First-principles data

F_i at the Σ3 (111)[1-10] STGB in CsCl-type RuAl, 1.62 solute atoms per nm² by DFT-r2SCAN => minimum F-Al distance 1.99 Å, F solute Bader net charge -0.97 e, extra boundary-normal displacement of the grains compared with the clean boundary (positive = expansion) 0.03 Å